Computed values

Q: What does revPBE give for CaZn2As2 (P-3m1) (on the lattice of CaZn2P2)?
A: The hole conductivity effective mass (directional harmonic mean) is 0.170 m_0.

Q: What does DFT (PBEsol) give for TaNiSi (F-43m, #216)?
A: The crystal density is 10.07 g/cc, the avg. NN distance r_NN is 2.430 Å, the lattice parameter a is 5.611 Å and the average distance from the Ta site to its 4 nearest neighbors is 2.430 Å.

Task: estimate the DFT (PBEsol) result for Mg4NiAg3Sb4 (P-43m).
Answer: volume per atom 21.3 Å³ per atom

Q: What does DFT (PBEsol) give for NbAl (I4_1/amd, #141)?
A: The theoretical band gap E_g is 0.00 eV.